Calculations on the reaction [C4H9S]* + Ru(cymene)(chd) → [C4H9S]Ru(cymene)* + chd (Ru(cymene)(chd) = (1,3-cyclohexadiene)(p-cymene)ruthenium) at a full inhibitor layer of butanethiol (bound by BuSH → C4H9S* + ½ H2; 5.6 per nm²), less one molecule per cell, on clean TiN(100) (surface cell area 1.78 nm²) with optB88-vdW//r2SCAN+rVV10 (remark: not checked against measurements; from a constrained structure, not a true saddle; its electronic state is in doubt; the reference layer relaxed to a lower form) yield an apparent barrier (transition state vs. separated reactants) of 3.40 eV and a reaction barrier from the adsorbed state of 4.34 eV.
Calculations on H2 adsorbed on a full inhibitor layer of CF3COOH (bound by CF3COOH + OH* → C2O2F3* + H2O; 3.4 per nm²) on a-SiO₂ with an OH site density of 4.1 sites/nm² (1.45 nm² slab cell, gas phase at 10 Pa) with transition-state theory on rev-vdW-DF2//r2SCAN+rVV10 (remark: r2SCAN+rVV10 missed its lab check on layers' densities and losses; one patch of a glass that a learned potential made; the slab has a lower form) yield a common logarithm of the fraction of sites occupied by the intact molecule at equilibrium at 250 °C, disregarding reactions of -7.3.
Calculations on the reaction LaCp3 → C15H14La* + H* (by C-H scission; LaCp3 = tris(cyclopentadienyl)lanthanum) at a full inhibitor layer of butanethiol (bound by BuSH → C4H9S* + ½ H2; 6.1 per nm²), less one molecule per cell, on pristine W(110) (1.48 nm² slab cell, gas phase at 10 Pa) with transition-state theory on optB88-vdW//r2SCAN+rVV10 (remark: not checked against measurements; from a constrained structure, not a true saddle; the final products' energy is unknown; the inhibitors move aside, over an unknown barrier; the reference layer relaxed to a lower form; the top may be a constrained point on the way into the layer; with estimated vibrations) yield a log10 of the net rate per site in s⁻¹ at 150 °C, for this reaction in the absence of competing ones of -40.2, a log10 of the net rate per site in s⁻¹ at 250 °C, for this reaction in the absence of competing ones of -33.0 and a log10 of the net rate per site in s⁻¹ at 350 °C, for this reaction in the absence of competing ones of -28.1.
Calculations on the reaction O-H* + MoO2Cl2 → O-MoO2Cl* + HCl at a full inhibitor layer of acetic acid (bound by AcOH + OH* → C2H3O2* + H2O; 4.1 per nm²), less one molecule per cell, on amorphous MoO3 with 4.1 OH per nm² (a model of molybdenum's native oxide) (1.46 nm² cell) with ωB97M-V//r2SCAN+rVV10 (remark: not checked against measurements; a structure isn't fully relaxed; from a constrained structure, not a true saddle; one patch of a glass that a learned potential made; the reference layer relaxed to a lower form) yield an apparent barrier (transition state vs. separated reactants) of -0.21 eV, a reaction barrier from the adsorbed state of 0.44 eV and an increase in TS energy caused by the inhibitor, relative to the uninhibited surface, each at its best site of -0.53 eV.
Calculations on the reaction C5H13O3Si* + H* → C5H14O3Si at a full inhibitor layer of trimethoxy(propyl)silane (bound by Si(nPr)(OMe)3 + H* → SiC5H13O2* + CH4O; 2.0 per nm²) on a-WO₃ with 4.1 OH/nm² (W native oxide model) (surface cell area 1.46 nm²) with HSE06-D3(BJ)//r2SCAN+rVV10 (remark: r2SCAN+rVV10 missed its lab check on layers' densities and losses; one patch of a glass that a learned potential made; the reference surface relaxed to a lower form) yield an activation energy of 1.90 eV and a reaction energy with products adsorbed of 0.47 eV.
Calculations on the reaction Ru(chd)(CO)3 → Ru(chd)(CO)2* + CO* (Ru(chd)(CO)3 = tricarbonyl(1,3-cyclohexadiene)ruthenium) at a full inhibitor layer of 3-hexyne (bound by hexyne → C6H9* + ½ H2; 2.7 per nm²), less one molecule per cell, on bare Cu(111) (1.48 nm² cell) with rev-vdW-DF2//r2SCAN+rVV10 (remark: not checked against measurements; the inhibitors move aside, over an unknown barrier) yield an apparent barrier (transition state vs. separated reactants) of -0.08 eV, a reaction barrier from the adsorbed state of 0.62 eV, an increase in TS energy caused by the inhibitor, relative to the uninhibited surface, each at its best site of 0.36 eV and a ΔE_r for forming the adsorbed products from the non-interacting reactants of -0.72 eV.
Calculations on tetraisopropoxohafnium adsorbed on a full inhibitor layer of bis(dimethylamino)dimethylsilane (bound by SiMe2(NMe2)2 + H* → SiC4H12N* + C2H7N; 1.7 per nm²), less one molecule per cell, on amorphous HfO2 with 6.7 OH per nm² (1.19 nm² cell) with transition-state theory on ωB97M-V//r2SCAN+rVV10 (remark: not checked against measurements; crowded by its periodic images; one patch of a glass that a learned potential made; with estimated vibrations) yield an Arrhenius E_des for intact molecular desorption at 250 °C of 1.88 eV, a decadic logarithm of the molecular desorption rate constant in s⁻¹ at 150 °C of 1.4, a decadic logarithm of the molecular desorption rate constant in s⁻¹ at 250 °C of 5.7 and a decadic logarithm of the molecular desorption rate constant in s⁻¹ at 350 °C of 8.6.
Calculations on the reaction [O]* + Mo(cht)(CO)3 → [O]Mo(cht)(CO)2* + CO (Mo(cht)(CO)3 = tricarbonyl(cycloheptatriene)molybdenum) at a full inhibitor layer of acetic acid (bound by AcOH → C2H3O* + O* + ½ H2; 3.9 per nm²) on pristine Mo(110) (1.54 nm² slab cell, gas phase at 10 Pa) with transition-state theory on optB88-vdW//r2SCAN+rVV10 (remark: not checked against measurements; a spectator ligand has slipped on or left its metal; from a constrained structure, not a true saddle; with estimated vibrations) yield a log10 of the net rate per site in s⁻¹ at 150 °C, for this reaction in the absence of competing ones of -9.2, a log10 of the net rate per site in s⁻¹ at 250 °C, for this reaction in the absence of competing ones of -8.0 and a log10 of the net rate per site in s⁻¹ at 350 °C, for this reaction in the absence of competing ones of -7.4.
With optB88-vdW//r2SCAN+rVV10, we obtain for the reaction Ru(EtCp)(NC4H4) → Ru(EtCp)* + NC4H4* (Ru(EtCp)(NC4H4) = (ethylcyclopentadienyl)(pyrrolyl)ruthenium) on bare cubic TaN(100), distorted (1.54 nm² cell) (remark: r2SCAN+rVV10 missed its lab check on barriers; a higher saddle may lie on the way; a structure isn't fully relaxed; its electronic state is in doubt; the ideal slab's distortion is peculiar to this cell) an apparent barrier (transition state vs. separated reactants) of -2.77 eV.
Calculations on bis(ethylcyclopentadienyl)ruthenium adsorbed on a full inhibitor layer of butanethiol (bound by BuSH → C4H9S* + ½ H2; 5.7 per nm²) on (2×2)-O/Ru(0001) with 1/4 ML of O at hcp sites (1.76 nm² slab cell, gas phase at 10 Pa) with transition-state theory on rev-vdW-DF2//r2SCAN+rVV10 (remark: not checked against measurements; with estimated vibrations) yield a common logarithm of the fraction of sites occupied by the intact molecule at equilibrium at 250 °C, disregarding reactions of -10.9.
Calculations on the reaction Ge-H* + MoCl5 → Ge-Cl* + MoHCl4 on Ge(100)-(2×1), with one H on each dimer atom (1.28 nm² cell, gas at 10 Pa) with transition-state theory on optB88-vdW//r2SCAN+rVV10 (remark: r2SCAN+rVV10 missed its lab check on sticking probabilities; a lower path may exist; an electron probably moves on adsorption; with estimated vibrations) yield a log10[k(250 °C)/s⁻¹] for the adsorbed precursor state reacting of 5.9.
Calculations on the reaction HfCl4 → HfCl3* + Cl* at a full inhibitor layer of butylphosphonic acid (bound by BuPO3H2 → PC4H10O3* + ½ H2; 4.8 per nm²) on pristine Pt(111) (surface cell area 1.67 nm²) with optB88-vdW//r2SCAN+rVV10 (remark: not checked against measurements; from a constrained structure, not a true saddle; the inhibitors move aside, over an unknown barrier) yield an apparent barrier (transition state vs. separated reactants) of 1.61 eV, a reaction barrier from the adsorbed state of 2.56 eV and an increase in TS energy caused by the inhibitor, relative to the uninhibited surface, each at its best site of 2.83 eV.
Calculations on RuO4 adsorbed on hydroxylated hexagonal La2O3(0001), with 10.0 OH per nm² (1.20 nm² cell, gas at 10 Pa) with transition-state theory on r2SCAN+rVV10 (remark: not checked against measurements; an electron probably moves on adsorption; its electronic state is in doubt; the slab has a lower form; the surface has many forms, and lower ones may exist) yield a common logarithm of the fraction of sites occupied by the intact molecule at equilibrium at 250 °C, disregarding reactions of -2.7.
Calculations on the reaction Ru(EtCp)2 → C14H17Ru* + H* (by C-H scission; Ru(EtCp)2 = bis(ethylcyclopentadienyl)ruthenium) at a full inhibitor layer of (dimethylamino)trimethylsilane (bound by SiMe3(NMe2) → SiC5H14N* + ½ H2; 2.0 per nm²) on bare Rh(111) (0.99 nm² cell, gas at 10 Pa) with transition-state theory on optB88-vdW//r2SCAN+rVV10 (remark: not checked against measurements; assumes that the H is carried off; crowded by its periodic images; its electronic state is in doubt; r2SCAN+rVV10's magnetism here may be an artefact; with estimated vibrations) yield a log10 of the net rate per site in s⁻¹ at 150 °C, for this reaction in the absence of competing ones of 0.9, a log10 of the net rate per site in s⁻¹ at 250 °C, for this reaction in the absence of competing ones of 0.8 and a log10 of the net rate per site in s⁻¹ at 350 °C, for this reaction in the absence of competing ones of 0.5.
With HSE06-D3(BJ)//r2SCAN+rVV10, we obtain for the reaction N-H* + Hf(NMe2)4 → N-Hf(NMe2)3* + HNMe2 (Hf(NMe2)4 = tetrakis(dimethylamido)hafnium) at a full inhibitor layer of pinacolborane (bound by HBpin + H* → BC6H12O2* + H2; 1.7 per nm²) on a-Si₃N₄ with 4.3 NH₂/nm² and 4.3 NH/nm² (surface cell area 1.16 nm²) (remark: not checked against measurements; its edge-sharing tetrahedra may be unusually reactive; one patch of a glass that a learned potential made; the slab has a lower form) an apparent barrier (transition state vs. separated reactants) of 0.56 eV, a reaction barrier from the adsorbed state of 1.45 eV, an increase in TS energy caused by the inhibitor, relative to the uninhibited surface, each at its best site of 1.49 eV, a ΔE_r for forming the adsorbed products from the non-interacting reactants of 0.46 eV and an energy of the separated products relative to the separated reactants of 0.96 eV.
Calculations on the reaction MoCl5 → MoCl3* + Cl* + Cl* (in which further bonds part too) on clean β-Mo₂N-type tetragonal W₂N(001) (surface cell area 1.46 nm²) with optB88-vdW//r2SCAN+rVV10 (remark: not checked against measurements; its electronic state is in doubt; other bonds change too; the slab has a lower form) yield a reaction energy from the separated reactants to the adsorbed products, with the surface annealed of -7.43 eV.
Calculations on H2O adsorbed on a full inhibitor layer of butanal (bound by butanal → C4H7O* + H*; 3.8 per nm²) on bare C54-TiSi₂(001) slab (1.57 nm² slab cell, gas phase at 10 Pa) with transition-state theory on rev-vdW-DF2//r2SCAN+rVV10 (remark: r2SCAN+rVV10 missed its lab check on layers' densities and losses; the slab has a lower form) yield a common logarithm of the fraction of sites occupied by the intact molecule at equilibrium at 250 °C, disregarding reactions of -6.2.